Cu2MnAl Heusler alloy (Fm-3m), transition: Curie / PBE linear response / width of the magnon spectrum calculated by linear response: 200 meV
Fe4DyLa3O12 (Pm, monoclinic) / r²SCAN linear response / width of the magnon spectrum calculated by linear response: 102 meV / Weiss temperature from linear-response exchange parameters: -812 K / spin-wave speed c from linear-response exchange parameters: 35.6 km s⁻¹
TiCrO3 (P-1, triclinic) / r²SCAN linear response / width of the magnon spectrum calculated by linear response: 910 meV / Weiss temperature from linear-response exchange parameters: -147 K / spin-wave speed c from linear-response exchange parameters: 26.0 km s⁻¹ / T_N^MFA (linear response): 600 K
MnNi3O4 (Pm-3m, cubic) / r²SCAN linear response / width of the magnon spectrum calculated by linear response: 161 meV / Weiss temperature from linear-response exchange parameters: -275 K / spin-wave speed c from linear-response exchange parameters: 27.1 km s⁻¹
MnRbP (P4/nmm, tetragonal) / r²SCAN linear response / width of the magnon spectrum calculated by linear response: 136 meV / Weiss temperature from linear-response exchange parameters: -2278 K
PdNi2O3 (P-3m1, trigonal) / r²SCAN linear response / width of the magnon spectrum calculated by linear response: 314 meV / Weiss temperature from linear-response exchange parameters: -645 K / spin-wave speed c from linear-response exchange parameters: 86.6 km s⁻¹
Ruddlesden-Popper Ni2K3F7 / r²SCAN linear response / width of the magnon spectrum calculated by linear response: 91 meV / Weiss temperature from linear-response exchange parameters: -340 K / spin-wave speed c from linear-response exchange parameters: 35.7 km s⁻¹ / T_N^MFA (linear response): 335 K
K2Ca2CuO8C2 (Ccce, orthorhombic) / r²SCAN linear response / width of the magnon spectrum calculated by linear response: 553 meV / Weiss temperature from linear-response exchange parameters: -327 K / spin-wave speed c from linear-response exchange parameters: 164.8 km s⁻¹